Compound & Symmetry & Case & Method & Remark & Calculated band gap [eV] \\
\hline
Cu$_2$AlTeSe$_2$ & Cmc2$_1$ & (100) slab, 5.9 Å slab & HSE06 hybrid DFT & - & 0.00 \\
Cu$_2$PdCo$_4$Pt & P4/mmm & - & HSE06 hybrid DFT & - & 0.00 \\
Sn$_2$GeSe$_6$ & C2/m & 2D sheet, layer number N = 1 & rev-vdW-DF2 & - & 0.32 \\
Pd$_3$Sn & I4/mmm & (100) slab, 8.1 Å slab & r2SCAN+SOC & - & 0.00 \\
Cd2Si2P3As & C2 & - & HSE06 hybrid DFT & - & 1.96 \\
LaAgCu & - & thin (110)-oriented layer, approximately 8 Å thick, indexed in the ordered unit cell, with Y on the outermost La sites & DFT (PBEsol) & - & 0.00 \\
ordered Mo$_{0.5}$W$_{0.5}$Pt$_2$ & C2/m & - & PBEsol+DMFT & - & 0.00 \\
Rb$_2$PbSn$_2$Se$_4$ & C2/m & - & DFT (PBEsol) & - & 0.60 \\
RbSrCl₃ & Pnma, #62 & - & HISS & - & 7.36 \\
TaAu$_2$ & Cmmm & - & HSE12s & - & 0.00 \\
In$_3$Ga$_2$Sn$_2$ & C2/m & (110) slab, 9.1 Å slab & HSE06 hybrid DFT & - & 0.00 \\
YNiAl$_3$ & Pnma & - & r2SCAN meta-GGA & - & 0.00 \\
Ca$_4$BiTe$_2$Br & I4/mmm & - & rev-vdW-DF2 & - & 1.31 \\
Ca2RuRhO6 & C2/m & (110) surface, 8.9 Å film & HSE06 hybrid DFT & doubtful & 0.58 \\
SrCaGe & P$\bar{6}$2m & (10$\bar{1}$0) slab, 6.9 Å slab & HSE03+SOC & - & 0.00 \\
Hf$_2$VZn & P4/mmm & - & PBEsol+DMFT & - & 0.00 \\